First-principles data

Compound & Space group & Method & Remark & Highest optical phonon frequency at Γ [cm-1] \\
\hline
CaNi3Al2 & P6/mmm & SevenNet-l3i5 (machine-learned potential) & without LO-TO splitting & 404 \\